Calculations on ZnGa2Se2S2 (#6) with PET-MAD-S 1.6 (machine-learned potential) (remark: doubtful: it includes the strain energy of another functional's geometry) yield an alloy formation enthalpy from the R3m parent compounds ZnGa2Se4 and ZnGa2S4 of 7.661 meV atom⁻¹.